First-principles data

We ran r²SCAN+rVV10 on RbAgNbBr6 (P-31c) and found that its magnetization M is 0.11 μB/atom. We ran r²SCAN+rVV10 on CH2N6O2 (P-1, triclinic) and found that its modulus of elasticity in shear is 7.5 GPa, its E is 19.4 GPa, its Poisson coefficient is 0.29, its D_calc is 1.83 g/cm3, its K is 14.9 GPa and its universal elastic anisotropy index is 2.7. We ran r2SCAN on Nb3V3Sb2 (Pmm2, orthorhombic) and found that its Nb 4d partial density of states at the Fermi level per eV per Nb atom is 0.32, its V 3d partial density of states at the Fermi level per eV per V atom is 0.60, its Sb 5s partial density of states at the Fermi level per eV per Sb atom is 0.003 and its Sb 5p partial density of states at the Fermi level per eV per Sb atom is 0.025. We ran r²SCAN+U on Li3MnAsO6 (C2, monoclinic) and found that its atomic volume is 9.1 Å³/atom. We ran r²SCAN+U on NaMgCrF6 (P-31c, trigonal) and found that its m(Cr) is 2.42 μ_B. We ran r²SCAN+U on Yb2CoRuO6 (P-1, triclinic) and found that its mean Yb Bader volume is 13.1 Å^3, its mean Co Bader volume is 8.7 Å^3, its mean Ru Bader volume is 9.9 Å^3 and its mean O Bader volume is 11.7 Å^3. We ran r2SCAN on Sc2Ni12As7 (P-6, hexagonal) and found that its Sc 3d electron count per atom (filled states) is 2.0, its centroid of the occupied Sc 3d PDOS (E_F = 0) is -2.54 eV, its Ni 3d electron count per atom (filled states) is 8.9, its centroid of the occupied Ni 3d PDOS (E_F = 0) is -2.22 eV, its As 4s electron count per atom (filled states) is 1.6 and its centroid of the occupied As 4s PDOS (E_F = 0) is -12.77 eV. We ran r2SCAN on Mg16Al12Ge (Cm) and found that its first-neighbor distance r(Al–Al) is 2.66 Å, its d_NN(Al–Ge) is 2.72 Å, its d_NN(Mg–Al) is 2.84 Å and its first-neighbor distance r(Mg–Mg) is 3.02 Å. We ran r2SCAN on Sr4Ir6O19 (I23, cubic) and found that its K/G is 3.01, its longitudinal wave speed c_L is 4.62 km/s, its v_t is 2.22 km/s, its average speed of sound is 2.49 km/s, its T_Debye is 310 K and its theoretical minimum κ_L is 0.88 W/(m·K). We ran r²SCAN+U+rVV10 on Rb2CrSnBr6 (I4/mmm, tetragonal) and found that its plasma frequency ω_p is 1.44 eV, its RMS Fermi velocity is 4.23 ×10⁵ m/s, its resistivity–mean free path product (ρλ) is 110 ×10⁻¹⁶ Ω m², its minimum plasma frequency is 1.42 eV, its plasma frequency along the direction where it is highest is 1.46 eV and its electrical resistivity times electron mean free path (ρ·λ) for transport along the best axis is 84.9 ×10⁻¹⁶ Ω m². When BaPd6As4 (P-6m2, hexagonal) is calculated with r2SCAN, the bare Drude plasma energy is 3.77 eV, the minimum unscreened ħω_p over polarizations is 3.43 eV, the lowest plasmon energy is 14.25 eV, the Q_LSP (−ε′/ε″) at 633 nm is 0.38, the fraction of incident sunlight absorbed by an opaque specimen is 41 % and the VLT (10 nm film) is 39 %. We ran r²SCAN+U on Li4MnPtO6 (C2, monoclinic) and found that its distance to the convex hull is 5 meV per atom, its D_calc is 5.93 g/cm3 and its DFT+SOC formation energy is -1.885 eV per atom.